DFT results

The 30-degree Shockley partial in cubic GaSb (F-43m) (Burgers vector 1/6⟨112⟩, line along ⟨110⟩, glide plane (111), core structure: Ga core: glide set, with its core atoms paired along the line; Sb core: glide set, unreconstructed, dipole array with cores 21 Å apart) was studied in dielectric-dependent r2SCAN hybrid on r2SCAN geometries (remark: not checked against measurements; the cell has little or no gap, so it may not be converged; an electronic state is unsure), where its total energy per unit length of dislocation line, E_core + E_el + E_SF, Ga/Sb core average equals 0.379 eV/Å.

The 90-degree Shockley partial in cubic GaAs (F-43m) (Burgers vector 1/6⟨112⟩, line along ⟨110⟩, glide plane (111), core structure: glide set, with the double-period reconstruction, dipole array with cores 20 Å apart) was studied in HSE06 on r2SCAN geometries (remark: not checked against measurements), where its total energy per unit length of dislocation line, E_core + E_el + E_SF, As/Ga core average equals 0.558 eV/Å.

The 30-degree Shockley partial in cubic Ge (Fd-3m) (Burgers vector 1/6⟨112⟩, line along ⟨110⟩, glide plane (111), core structure: glide set, with its core atoms paired along the line, dipole array with cores 19 Å apart) was studied in dielectric-dependent r2SCAN hybrid on r2SCAN geometries (remark: not checked against measurements), where its E_core + E_el + E_SF per unit length of dislocation equals 0.396 eV/Å.

Within r²SCAN, the perfect dislocation with an angle of 60° between Burgers vector and line direction in cubic CdTe (F-43m) (Burgers vector b = 1/2⟨110⟩, ξ = ⟨110⟩, glide on (111), lowest-energy core configuration among those tried, dipole supercell, d_core–core = 22 Å) (remark: not checked against measurements; a split core, whose energy depends on the cell) is found to have a mean line energy of the Cd and Te cores, including core and elastic contributions of 0.537 eV/Å.

Within dielectric-dependent r2SCAN hybrid on r2SCAN geometries, the undissociated screw dislocation in cubic AlP (F-43m) (Burgers vector 1/2⟨110⟩, line along ⟨110⟩, core structure: glide set, reconstructed with a double period, dipole array with cores 19 Å apart) (remark: not checked against measurements) is found to have a line energy of the dislocation, sum of core energy and elastic strain energy of 0.947 eV/Å.

Within HSE06 on r2SCAN geometries, the 90° Shockley partial dislocation on the basal plane in hexagonal GaN (P6_3mc) (Burgers vector b = 1/3⟨1-100⟩, dislocation line ∥ ⟨11-20⟩, glide plane (0001), most stable core found, periodic dipole array, core–core distance 15 Å) (remark: not checked against measurements; a split core, whose energy depends on the cell) is found to have a total energy per unit length of dislocation line, E_core + E_el + E_SF, Ga/N core average of 1.289 eV/Å.

Within LAK on r2SCAN geometries, the threading screw (c-type) dislocation in InN (P63mc) (Burgers vector [0001], line along [0001], core structure: double 6 ring, with its middle columns unbonded, dipole array with cores 21 Å apart) (remark: not checked against measurements; the cell has little or no gap, so it may not be converged) is found to have a line energy of the dislocation, sum of core energy and elastic strain energy of 2.785 eV/Å.

Within RPBE on PBEsol geometries, the 1/2⟨110⟩ 60-degree dislocation in cubic Pt (Fm-3m) (b = 1/2⟨110⟩, line direction ⟨110⟩, slip plane (111), periodic dislocation dipole, core separation 22 Å) (remark: not checked against measurements) is found to have a line energy of the dislocation, sum of core energy and elastic strain energy of 0.681 eV/Å.

Within dielectric-dependent r2SCAN hybrid on r2SCAN geometries, the 90-degree Shockley partial in cubic ZnS (F-43m) (Burgers vector b = 1/6⟨112⟩, ξ = ⟨110⟩, glide on (111), lowest-energy core configuration among those tried, dipole supercell, d_core–core = 18 Å) (remark: not checked against measurements; a split core, whose energy depends on the cell) is found to have a total energy per unit length of dislocation line, E_core + E_el + E_SF, S/Zn core average of 0.606 eV/Å.

The undissociated screw dislocation in cubic Si (Fd-3m) (Burgers vector 1/2⟨110⟩, line along ⟨110⟩, core structure: shuffle set, in the middle of a six-membered ring, dipole array with cores 19 Å apart) was studied in dielectric-dependent r2SCAN hybrid on r2SCAN geometries (remark: not checked against measurements), where its line energy of the dislocation, sum of core energy and elastic strain energy equals 1.125 eV/Å.

The 1/2⟨111⟩ screw dislocation in Mo (Im-3m) (Burgers vector 1/2⟨111⟩, line along ⟨111⟩, dipole array with cores 24 Å apart) was studied in r2SCAN on PBEsol geometries (remark: not checked against measurements), where its line energy of the dislocation, sum of core energy and elastic strain energy equals 1.267 eV/Å.

Within r²SCAN, the Lomer edge dislocation in BAs (F-43m) (Burgers vector 1/2⟨110⟩, line along ⟨110⟩, glide plane (001), core structure: 5/7 ring, dipole array with cores 16 Å apart) (remark: not checked against measurements; the crystal between the cell's cores is strongly sheared) is found to have a mean line energy of the As and B cores, including core and elastic contributions of 1.731 eV/Å, a prelogarithmic factor Kb²/4π of 0.940 eV/Å and a volume change per unit dislocation length, As/B core average of 3.7 Å³/Å.